Simulation summary

Calculations on TiCo6Si5 (Cmmm) (at 3 GPa) with DFT-PBEsol yield a d_max from Ti to its first coordination shell of 2.797 Å and a relative change in volume ΔV/V0 of -1.244 %.